First-principles data

Sr₂GaSi (P2₁/m, monoclinic) by DFT (r2SCAN) -> 11 component of the elastic stiffness tensor in Voigt notation 68.2 GPa, 12 component of the elastic stiffness tensor in Voigt notation 18.5 GPa, 13 component of the elastic stiffness tensor in Voigt notation 22.6 GPa, 22 component of the elastic stiffness tensor in Voigt notation 94.4 GPa, 23 component of the elastic stiffness tensor in Voigt notation 18.7 GPa, 33 component of the elastic stiffness tensor in Voigt notation 76.4 GPa
IrAlSi (Pmn2₁, orthorhombic) by DFT (r2SCAN) -> 11 component of the elastic stiffness tensor in Voigt notation 278 GPa, 12 component of the elastic stiffness tensor in Voigt notation 157 GPa, 13 component of the elastic stiffness tensor in Voigt notation 139 GPa, 22 component of the elastic stiffness tensor in Voigt notation 298 GPa, 23 component of the elastic stiffness tensor in Voigt notation 132 GPa, 33 component of the elastic stiffness tensor in Voigt notation 390 GPa
YO2 (P-1) by DFT (r2SCAN) -> 11 component of the elastic stiffness tensor in Voigt notation 206 GPa, 12 component of the elastic stiffness tensor in Voigt notation 85.3 GPa, 13 component of the elastic stiffness tensor in Voigt notation 88.5 GPa, 22 component of the elastic stiffness tensor in Voigt notation 243 GPa, 23 component of the elastic stiffness tensor in Voigt notation 97.7 GPa, 33 component of the elastic stiffness tensor in Voigt notation 223 GPa
DyCrO₄ (I4₁22, tetragonal) by r2SCAN+U -> 11 component of the elastic stiffness tensor in Voigt notation 243 GPa, 12 component of the elastic stiffness tensor in Voigt notation 63.4 GPa, 13 component of the elastic stiffness tensor in Voigt notation 93.4 GPa, 33 component of the elastic stiffness tensor in Voigt notation 329 GPa, 44 component of the elastic stiffness tensor in Voigt notation 51.7 GPa, 66 component of the elastic stiffness tensor in Voigt notation 17.2 GPa
Ag₃Zn₄Al₂ (C2/m, monoclinic) by DFT (r2SCAN) -> 44 component of the elastic stiffness tensor in Voigt notation 28.5 GPa, 55 component of the elastic stiffness tensor in Voigt notation 25.3 GPa, 66 component of the elastic stiffness tensor in Voigt notation 23.4 GPa, 15 component of the elastic stiffness tensor in Voigt notation 18.9 GPa, 25 component of the elastic stiffness tensor in Voigt notation -2.2 GPa, 35 component of the elastic stiffness tensor in Voigt notation 16.6 GPa
MgIn₃Ga₃ (R3̄, rhombohedral) by DFT (r2SCAN) (remark: elastically unstable) -> 11 component of the elastic stiffness tensor in Voigt notation 56.6 GPa, 12 component of the elastic stiffness tensor in Voigt notation 44.1 GPa, 13 component of the elastic stiffness tensor in Voigt notation 45.5 GPa, 33 component of the elastic stiffness tensor in Voigt notation 55.3 GPa, 44 component of the elastic stiffness tensor in Voigt notation -3.5 GPa, 14 component of the elastic stiffness tensor in Voigt notation -2.8 GPa
V₆O₅F₁₉ (P1, triclinic) by r2SCAN+U+rVV10 -> 11 component of the elastic stiffness tensor in Voigt notation 91.0 GPa, 12 component of the elastic stiffness tensor in Voigt notation 29.5 GPa, 13 component of the elastic stiffness tensor in Voigt notation 15.2 GPa, 22 component of the elastic stiffness tensor in Voigt notation 80.3 GPa, 23 component of the elastic stiffness tensor in Voigt notation 14.0 GPa, 33 component of the elastic stiffness tensor in Voigt notation 30.5 GPa
Sr₃MnN₃ (Cmcm, orthorhombic) by DFT (r2SCAN) -> 11 component of the elastic stiffness tensor in Voigt notation 137 GPa, 12 component of the elastic stiffness tensor in Voigt notation 45.6 GPa, 13 component of the elastic stiffness tensor in Voigt notation 38.9 GPa, 22 component of the elastic stiffness tensor in Voigt notation 151 GPa, 23 component of the elastic stiffness tensor in Voigt notation 38.6 GPa, 33 component of the elastic stiffness tensor in Voigt notation 164 GPa
Sc₃RuCu₂ (P4/mmm, tetragonal) by DFT (r2SCAN) -> 11 component of the elastic stiffness tensor in Voigt notation 189 GPa, 12 component of the elastic stiffness tensor in Voigt notation 74.5 GPa, 13 component of the elastic stiffness tensor in Voigt notation 74.6 GPa, 33 component of the elastic stiffness tensor in Voigt notation 162 GPa, 44 component of the elastic stiffness tensor in Voigt notation 49.4 GPa, 66 component of the elastic stiffness tensor in Voigt notation 49.0 GPa
C₁₈H₃₀CoN₈O₁₀ (P1̄, triclinic) by r2SCAN+rVV10 -> 44 component of the elastic stiffness tensor in Voigt notation 6.6 GPa, 55 component of the elastic stiffness tensor in Voigt notation 13.6 GPa, 66 component of the elastic stiffness tensor in Voigt notation 7.5 GPa, 14 component of the elastic stiffness tensor in Voigt notation -2.6 GPa, 15 component of the elastic stiffness tensor in Voigt notation -14.1 GPa, 16 component of the elastic stiffness tensor in Voigt notation 0.9 GPa
TiSiSe (P4/nmm) by DFT (r2SCAN) -> 11 component of the elastic stiffness tensor in Voigt notation 246 GPa, 12 component of the elastic stiffness tensor in Voigt notation 63.5 GPa, 13 component of the elastic stiffness tensor in Voigt notation 29.9 GPa, 33 component of the elastic stiffness tensor in Voigt notation 21.2 GPa, 44 component of the elastic stiffness tensor in Voigt notation 37.5 GPa, 66 component of the elastic stiffness tensor in Voigt notation 107 GPa
Sr₅Si₂N₆ (C2/m, monoclinic) by DFT (r2SCAN) -> 44 component of the elastic stiffness tensor in Voigt notation 34.6 GPa, 55 component of the elastic stiffness tensor in Voigt notation 54.2 GPa, 66 component of the elastic stiffness tensor in Voigt notation 20.2 GPa, 15 component of the elastic stiffness tensor in Voigt notation -3.9 GPa, 25 component of the elastic stiffness tensor in Voigt notation -25.9 GPa, 35 component of the elastic stiffness tensor in Voigt notation 8.1 GPa